First-principles data

* monoclinic MgCdZnSe₂S [C2]: DFT (LDA) hole mass (harmonic mean over directions) 0.341 m_e, energy of mixing from MgCdZnS3 and MgCdZnSe3 in the Imm2 structure 3.986 meV/atom
* monoclinic Mo₂S₂SeTe [Pm]: DFT (LDA) hole mass (harmonic mean over directions) 1.132 m_e
* monoclinic Sr₂Bi₂O₂Te₃ [C2/m]: DFT (PBEsol) (remark: doubtful) hole mass (harmonic mean over directions) 0.388 m_e
* triclinic K₂H₂SeS [P1]: DFT (PBEsol) (remark: doubtful) hole mass (harmonic mean over directions) 3.424 m_e
* orthorhombic CuAgZnBr₄ [P222]: BLYP+U hole mass (harmonic mean over directions) 1.017 m_e, energy of mixing from Cu2ZnBr4 and Ag2ZnBr4 in the P-42m structure 2.032 meV/atom
* Sr2ScBiO6 [R-3]: hybrid DFT (HSE06) (remark: doubtful) hole mass (harmonic mean over directions) 1.145 m_e
* monoclinic Pb₄AtI₇ [Cm]: r2SCAN+rVV10 hole mass (harmonic mean over directions) 0.879 m_e, shear modulus (Hill average) 6.86 GPa, Young's modulus (Hill average) 17.73 GPa, energy of mixing from PbAt2 and PbI2 in the P63mc structure 0.261 meV/atom, Poisson's ratio (Hill average) 0.293
* rhombohedral InGaF₆ [R3̄]: DFT (LDA) (remark: doubtful) hole mass (harmonic mean over directions) 3.243 m_e
* monoclinic Au₄In₄Te₇Se [Cm]: GAM hole mass (harmonic mean over directions) 0.513 m_e, energy of mixing from AuInTe2 and AuInSe2 in the I-42m structure 2.237 meV/atom
* K2CdGeSe2S2 [C2]: SCAN (remark: doubtful) hole mass (harmonic mean over directions) 0.887 m_e
* GaNbO4 [P2/c]: LAK (remark: doubtful) hole mass (harmonic mean over directions) 2.131 m_e
* monoclinic Sb₂STe₂ [Pm], 2D sheet, 2-layer: DFT (LDA) hole mass (harmonic mean over directions) 1.407 m_e
* monoclinic MgHgZn₂S₄ [Cm]: DFT (r2SCAN) hole mass (harmonic mean over directions) 0.627 m_e, shear modulus (Hill average) 24.07 GPa, Young's modulus (Hill average) 64.41 GPa, Poisson's ratio (Hill average) 0.338, longitudinal speed of sound in a polycrystal 4.626 km/s, transverse speed of sound in a polycrystal 2.287 km/s
* monoclinic Ge₂ZrF₈ [C2/m]: hybrid DFT (HSE06) (remark: doubtful) hole mass (harmonic mean over directions) 1.609 m_e
* cubic TiIrZnGa [F4̄3m]: DFT (r2SCAN) hole mass (harmonic mean over directions) 0.487 m_e
* monoclinic MgZn₃Si₄N₈ [C2]: DFT (r2SCAN) hole mass (harmonic mean over directions) 1.541 m_e, energy of mixing from ZnSiN2 and MgSiN2 in the I-42d structure -1.889 meV/atom
* rhombohedral LiCrSe₂ [R3̄m]: PBEsol+U+SOC hole mass (harmonic mean over directions) 0.542 m_e, largest spin moment on one atom 3.333 μB, largest orbital moment on one atom, in size 0.004 μB
* monoclinic NaAg₃Al₂B₂S₈ [C2]: DFT (r2SCAN) hole mass (harmonic mean over directions) 1.375 m_e, median energy of the optical transitions 6.662 eV
* monoclinic BaSrPd₂Te₂ [Pc]: MGGAC (remark: doubtful) hole mass (harmonic mean over directions) 0.366 m_e
* In5Ga3P4As4 [Cm]: hybrid DFT (HSE06) hole mass (harmonic mean over directions) 0.183 m_e, energy of mixing from In2PAs and Ga2PAs in the Pmc21 structure 25.44 meV/atom
* monoclinic Zn₃CdTa₂N₆ [C2]: DFT (PBEsol) hole mass (harmonic mean over directions) 1.234 m_e, shear modulus (Hill average) 39.11 GPa, Young's modulus (Hill average) 105.2 GPa, highest zone-centre vibration of the computed cell 789.6 cm⁻¹, Poisson's ratio (Hill average) 0.346, longitudinal speed of sound in a polycrystal 4.345 km/s
* monoclinic Ga₂AlAsSe₃ [Cm]: r2SCAN+D3(BJ)-ATM hole mass (harmonic mean over directions) 0.738 m_e
* monoclinic HgMg₂CdTe₄ [Cm]: HLE16 hole mass (harmonic mean over directions) 0.342 m_e
* orthorhombic BeZn₂SSe₂ [Imm2]: DFT (r2SCAN) hole mass (harmonic mean over directions) 0.375 m_e
* Au4InSb3O8 [R-3m]: DFT (PBEsol) (remark: doubtful) hole mass (harmonic mean over directions) 1.331 m_e
* monoclinic Cd₃SSeTe [Cc]: DFT (PBEsol) hole mass (harmonic mean over directions) 0.213 m_e, shear modulus (Hill average) 15.08 GPa, Young's modulus (Hill average) 41.08 GPa, Poisson's ratio (Hill average) 0.361, longitudinal speed of sound in a polycrystal 3.540 km/s
* cubic NaBaHgBi [F4̄3m]: r2SCAN+SOC (remark: doubtful) hole mass (harmonic mean over directions) 0.173 m_e
* monoclinic NaAlP₂Se₆ [C2]: rVV10 hole mass (harmonic mean over directions) 1.059 m_e, shear modulus (Hill average) 13.86 GPa, Young's modulus (Hill average) 35.38 GPa, Poisson's ratio (Hill average) 0.276
* monoclinic Rh₂BiPS₂ [P2₁]: DFT (PBEsol) hole mass (harmonic mean over directions) 0.436 m_e, median energy of the optical transitions 2.459 eV, energy of mixing from RhBiS and RhPS in the P213 structure 108.9 meV/atom
* monoclinic Mg₂Pb₃GeSn₂Se₈ [C2/m]: DFT (r2SCAN) hole mass (harmonic mean over directions) 0.107 m_e, energy of mixing from MgPb2SnSe4 and MgGe2SnSe4 in the Cmmm structure 3.682 meV/atom
* trigonal RaMgPH [P3m1]: SOGGA hole mass (harmonic mean over directions) 0.610 m_e
* monoclinic Y₄N₂SSe₂ [C2/m]: hybrid DFT (HSE06) hole mass (harmonic mean over directions) 0.806 m_e, median energy of the optical transitions 6.620 eV